Simulation summary

r²SCAN+SOC gives the (110) surface of AuZnGe (F-43m) (8.6 Å film) (remark: doubtful: it includes the strain energy of another functional's geometry) an E_surf of 0.86 J/m2.
r²SCAN+SOC predicts that Hf2N3Sc2 (C2/m) (remark: doubtful: it includes the strain energy of another functional's geometry) has a heat of formation of -1.80 eV per atom.
PET-OMAD-S (machine-learned potential) gives AuCu2InSn4 (P-3m1) a Hill shear modulus of 21.58 GPa, a modulus of elasticity (Hill average) of 58.52 GPa, a C11 of 94.01 GPa, a C12 of 53.44 GPa, a C13 of 53.77 GPa and a C33 of 98.53 GPa.
HSE06 predicts that the Ca3Sn(10-10) surface (P63/m) (12.4 Å thick film) has a calculated energy band gap of 0.00 eV.
PBEsol predicts that a neutral cesium monovacancy in AsCsNa2 (Pmmn) (pure-element reservoirs, 32-atom supercell) has a formation energy of 1.63 eV.
RS-DDH gives a neutral fluorine monovacancy in F6InNaTi (P312) (27-site supercell) (remark: doubtful) a calculated largest energy gap near the Fermi level of 3.171 eV.
r²SCAN predicts that a sulfur atom occupying an oxygen lattice site (site 6 of 6) in Br2O6Sr (Cc) (sublattice concentration 1/24) has an a of 7.599 Å, a unit-cell parameter b of 11.80 Å, a unit-cell edge length c of 7.441 Å, a d_avg (doped site to nearest atom) of 2.142 Å and a ΔV/V (per-atom volumes) of 1.613 %.
PBEsol gives Sc3Co2RhPt6 (C2/m) a bulk modulus B0 of 203 GPa.
LDA gives Ge2Si3 (C2/c) a calculated energy band gap of 0.45 eV.
MS0 gives the (11-20) surface of Zr2C (R-3m) (6.6 Å film) (remark: doubtful: it includes the strain energy of another functional's geometry) an E_surf of 2.50 J/m2.
PBEsol predicts that Cu4Ge2S2SeTe3 (P1) has a volume per atom of 22.5 Å³/atom.
optB88-vdW gives a neutral antimony monovacancy (site 2 of 2) in As2In7P2Sb3 (I-4m2) (pure-element reservoirs, 28-atom supercell) (remark: doubtful: it includes the strain energy of another functional's geometry) a formation energy of 1.59 eV.
HISS predicts that Bi5SbSe2Te7 (Cm) has a calculated energy band gap of 0.72 eV.
r²SCAN+D3(BJ)-ATM predicts that As8Ga3In5 (Pm) has a calculated largest energy gap near the Fermi level of 0.264 eV and a calculated energy separation between the highest filled and lowest empty states of 0.264 eV.
PBEsol predicts that CrMo3Nb4 (P4/mmm) has a lowest zone-center optical phonon frequency (negative if imaginary) of 59.79 cm-1.
r²SCAN gives TaNb3Mo (P-1) a density of states N(E) averaged over approximately EF ± 0.2 eV of 1.103 states/eV per atom.
PBEsol gives a neutral phosphorus monovacancy (site 1 of 2) in Al3AsPSb (P1) (pure-element reservoirs, 48-atom supercell) a formation energy of 3.89 eV.
HSE06 gives a nickel atom occupying a titanium lattice site in Ba3HfO9Ti2 (P-3m1) (sublattice concentration 1/4) a ΔE_sub of 8.84 eV.
r²SCAN gives a magnesium atom occupying a silver lattice site in orthorhombic AgCNS (sublattice concentration 1/8) an a of 7.087 Å, a unit-cell parameter b of 11.17 Å, a unit-cell edge length c of 4.066 Å, a d_avg (doped site to nearest atom) of 2.031 Å and a ΔV/V (per-atom volumes) of -0.733 %.
r²SCAN predicts that the neutral hydrogen interstitial in AsRhZr (P31m) (pure-element reservoirs, 27-atom supercell) has a formation energy of 0.61 eV.
revTPSS predicts that a hafnium atom occupying a titanium lattice site (site 1 of 2) in Al3Ti (I4/mmm) (dopant: Hf, 25%) has a density of states N(E) averaged over approximately EF ± 0.4 eV of 0.365 states/eV per atom.
LDA predicts that OsRuSiTi (F-43m) has a bulk modulus B0 of 295 GPa.
LDA predicts that Ge2V2Zr (P4/mbm) has a density of states N(E) averaged over approximately EF ± 0.4 eV of 0.721 states/eV per atom.
HSE06 gives a neutral sulfur monovacancy in SSe3Zn4 (P-43m) (32-site supercell) a mean radial displacement of the defect's first coordination shell (positive outward) of -0.187 Å and a maximum host-atom displacement of 0.578 Å.